First-principles data

compound & symmetry & case & functional & result \\
\hline
orthorhombic K$_2$NaGaAs$_2$ (potassium sodium gallium arsenide) & Ibam & -3% biaxial (001) strain at constant perpendicular cell length & DFT (PBEsol) & mean distance to the nearest neighbour 2.826 Å; shortest distance from Na to its first shell of neighbours 2.889 Å; longest distance from Na to its first shell of neighbours 3.340 Å \\
trigonal MoSi$_4$C$_5$ & P3m1 & uniaxial strain ∥ [0001]: +3%, transverse dimensions constant & DFT (PBEsol) & mean distance to the nearest neighbour 1.912 Å; shortest distance from Mo to its first shell of neighbours 2.027 Å; longest distance from Mo to its first shell of neighbours 2.151 Å \\
rhombohedral InAlO$_3$ (indium aluminum oxide) & R3m & -2.25% biaxial (10$\bar{1}$0) strain at constant perpendicular cell length & DFT (PBE) & mean distance to the nearest neighbour 1.922 Å; shortest distance from Al to its first shell of neighbours 1.861 Å; longest distance from Al to its first shell of neighbours 1.878 Å \\
orthorhombic HfMoSi (hafnium molybdenum silicide) & Pnma & +1.12% [100]/[010] shear strain & DFT (PBEsol) & mean distance to the nearest neighbour 2.562 Å; shortest distance from Si to its first shell of neighbours 2.493 Å; longest distance from Si to its first shell of neighbours 2.879 Å \\
tetragonal ordered AlP$_{0.8}$As$_{0.2}$ & I$\bar{4}$ & uniaxial strain ∥ [001]: +2.4%, transverse dimensions constant & DFT (r2SCAN) & mean distance to the nearest neighbour 2.396 Å; shortest distance from Al to its first shell of neighbours 2.388 Å; longest distance from Al to its first shell of neighbours 2.462 Å \\
NdCd & Pm-3m & +2% biaxial strain in the (110) plane, other dimensions held & DFT (PBEsol) & mean distance to the nearest neighbour 3.317 Å; shortest distance from Cd to its first shell of neighbours 3.317 Å; longest distance from Cd to its first shell of neighbours 3.361 Å \\
CdO & R-3m & on the lattice of MnO & DFT (PBEsol) & mean distance to the nearest neighbour 2.184 Å; mean distance from the Cd site to its 6 nearest neighbours 2.184 Å \\
VNbN2 & P3m1 & on the lattice of TaNbN2 & DFT (PBE) & mean distance to the nearest neighbour 1.987 Å; mean distance from the V site to its 4 nearest neighbours 1.988 Å \\
trigonal ordered Hg$_{0.5}$Zn$_{0.5}$Te & P3m1 & constrained to the CdZnTe$_2$ lattice & DFT (PBEsol) & mean distance to the nearest neighbour 2.681 Å; mean distance from the Hg site to its 4 nearest neighbours 2.787 Å \\
Ti$_2$MoS$_4$Se$_2$ & - & ultrathin sheet & DFT (PBEsol) & mean distance to the nearest neighbour 2.427 Å; height between the outermost atoms 3.281 Å; lattice constant a 3.277 Å; lattice constant b 17.08 Å; mean distance from the Ti site to its 6 nearest neighbours 2.450 Å \\
hexagonal PtSb (platinum antimonide) & P6$_3$/mmc & constrained to the PtBi lattice & DFT (PBE) & mean distance to the nearest neighbour 2.849 Å; mean distance from the Sb site to its 6 nearest neighbours 2.912 Å \\
Si$_4$N$_4$Cl$_3$Br & - & ultrathin sheet & DFT (PBEsol) & mean distance to the nearest neighbour 1.999 Å; height between the outermost atoms 5.098 Å; lattice constant a 6.053 Å; lattice constant b 7.236 Å; mean distance from the Si site to its 4 nearest neighbours 1.866 Å \\
rhombohedral Zr$_4$WC$_5$ (zirconium tungsten carbide) & R$\bar{3}$m & uniaxial strain ∥ [0001]: +2.4%, transverse dimensions constant & DFT (PBEsol) & mean distance to the nearest neighbour 2.299 Å; shortest distance from W to its first shell of neighbours 2.228 Å; longest distance from W to its first shell of neighbours 2.228 Å \\
tetragonal intermetallic Pt$_4$AgLiIn$_2$ & P4/mmm & constrained to the Pt$_4$AgCuIn$_2$ lattice & DFT (LDA) & mean distance to the nearest neighbour 2.742 Å; mean distance from the Li site to its 12 nearest neighbours 2.762 Å \\
rhombohedral GeSc$_2$TiO$_6$ & R3 & +2% biaxial (0001) strain at constant perpendicular cell length & DFT (LDA) & mean distance to the nearest neighbour 2.006 Å; shortest distance from O to its first shell of neighbours 1.890 Å; longest distance from O to its first shell of neighbours 2.183 Å \\
rhombohedral AgLuS$_2$ (silver lutetium sulfide) & R$\bar{3}$m & constrained to the KLuS$_2$ lattice & DFT (PBEsol) & mean distance to the nearest neighbour 2.822 Å; mean distance from the Ag site to its 6 nearest neighbours 3.063 Å \\